Calculated properties

MACE-MPA-0 (machine-learned potential) run on AuMg2GaO4 (space group I-42m, #121) finished: softest optical mode frequency at q = 0 (negative if unstable) = -56.42 cm⁻¹
PBEsol run on Ag2CdSiS3Se (space group Cm, #8) finished: softest optical mode frequency at q = 0 (negative if unstable) = 33.99 cm⁻¹
PBEsol run on MgAg2GeSSe3 (space group Cm, #8) finished: softest optical mode frequency at q = 0 (negative if unstable) = 33.52 cm⁻¹
PET-OMat-S (machine-learned potential) run on SrMn2Sb2 (space group P-3m1) (remark: not the ground state; doubtful: it relaxed to a cell whose proportions differ from the given one's by over 8%) finished: softest optical mode frequency at q = 0 (negative if unstable) = 53.97 cm⁻¹
LDA run on dicobalt silicide (space group Fm-3m, #225) finished: softest optical mode frequency at q = 0 (negative if unstable) = 249.1 cm⁻¹
r²SCAN run on LaBiO2Cl2 (space group P4mm, #99) finished: softest optical mode frequency at q = 0 (negative if unstable) = 65.04 cm⁻¹, mean phonon thermal conductivity κph at a temperature of 300 K = 2.858 W/(m·K), lattice thermal conductivity perpendicular to the c axis at 300 K = 3.718 W/(m·K), lattice contribution to the c-axis thermal conductivity at 300 K = 1.138 W/(m·K), mean phonon thermal conductivity κph at 300 K, excluding phonon-isotope scattering = 2.882 W/(m·K)
PBEsol run on Pb3Hg2SeTe4 (space group R-3m, #166) finished: softest optical mode frequency at q = 0 (negative if unstable) = -26.10 cm⁻¹
LDA run on Ir3In (space group Pm-3m, #221), keeping the Pt3In lattice finished: softest optical mode frequency at q = 0 (negative if unstable) = 84.51 cm⁻¹
SevenNet-l3i5 (machine-learned potential) run on CeSnO4 (space group P4/mmm, #123), under biaxial strain of -4.5% in the (001) plane finished: softest optical mode frequency at q = 0 (negative if unstable) = -219.9 cm⁻¹
HSE06 run on V5Mo (space group P-3m1, #164), +2.4% equibiaxial strain in (0001), other strain components zero finished: softest optical mode frequency at q = 0 (negative if unstable) = 122.5 cm⁻¹
PBEsol run on InY4Zn2Al (space group R-3m, #166) finished: softest optical mode frequency at q = 0 (negative if unstable) = 78.75 cm⁻¹, ρph(300 K) in the ab plane = 49.68 micro-ohm cm, phonon contribution to the c-axis resistivity at 300 K = 69.61 micro-ohm cm, electron-phonon mass enhancement parameter λ = 0.263, electronic MFP λe (T = 300 K) = 5.910 nm
PBEsol run on Ca3Cd2Cu2As4 (space group P-3m1, #164), keeping the Ca3Mg2Cu2As4 lattice finished: softest optical mode frequency at q = 0 (negative if unstable) = 49.73 cm⁻¹
PET-OMat-S (machine-learned potential) run on V4Pd (space group Fmmm, #69) finished: softest optical mode frequency at q = 0 (negative if unstable) = 22.07 cm⁻¹
PET-OMAD-S (machine-learned potential) run on Nb3MoSi2Ge2 (space group Pmm2, #25) (remark: doubtful: it relaxed to a cell whose proportions differ from the given one's by over 8%) finished: softest optical mode frequency at q = 0 (negative if unstable) = 62.11 cm⁻¹
rev-vdW-DF2 run on 1T-HfS2 (space group P-3m1), +0.5% biaxial strain in the (0001) plane finished: softest optical mode frequency at q = 0 (negative if unstable) = 152.1 cm⁻¹
HSE06 run on L12 Ni3Sn (space group Pm-3m), +3% biaxial strain in the (001) plane, other dimensions held finished: softest optical mode frequency at q = 0 (negative if unstable) = 121.0 cm⁻¹
HSE06 run on LiGaSeS (space group I2_12_12_1, #24), under biaxial strain of +1.5% in the (001) plane finished: softest optical mode frequency at q = 0 (negative if unstable) = 92.20 cm⁻¹
HSE06 run on InGa2Al3Sb6 (space group P3m1), at 2 GPa finished: softest optical mode frequency at q = 0 (negative if unstable) = 29.58 cm⁻¹
PET-OMat-S (machine-learned potential) run on SnGeN2 (space group P63/mmc) finished: softest optical mode frequency at q = 0 (negative if unstable) = 33.56 cm⁻¹
r²SCAN run on silicon(IV) sulfide (space group P3_221, #154), pressure: 4.5 GPa finished: softest optical mode frequency at q = 0 (negative if unstable) = 80.98 cm⁻¹, average electronic part of the relative permittivity = 5.877, isotropically averaged refractive index n(λ → ∞) = 2.424, extraordinary minus ordinary refractive index = 0.134
PBEsol run on Ca2CuInS4 (space group I-42m, #121) finished: softest optical mode frequency at q = 0 (negative if unstable) = 67.27 cm⁻¹
PET-OMat-S (machine-learned potential) run on ZrPt2Ge3 (space group Pm, #6) (remark: doubtful: it relaxed to a cell whose proportions differ from the given one's by over 8%) finished: softest optical mode frequency at q = 0 (negative if unstable) = 58.53 cm⁻¹
r²SCAN run on Na2ZnSiS2Se2 (space group Fmm2, #42) finished: softest optical mode frequency at q = 0 (negative if unstable) = 67.29 cm⁻¹, average electronic part of the relative permittivity = 4.307, isotropically averaged refractive index n(λ → ∞) = 2.075
r²SCAN run on TiGaSi (space group Cmcm, #63), pressure: 9 GPa finished: softest optical mode frequency at q = 0 (negative if unstable) = 124.7 cm⁻¹